Simulation summary

Crystal	Symmetry	Case	Theory	Theoretical band gap [eV]
Ba2SiAl	R3m	-	HSE06	0.00
Al3P2As	I-4m2	+1% isotropic strain within the (001) plane	r2SCAN	1.77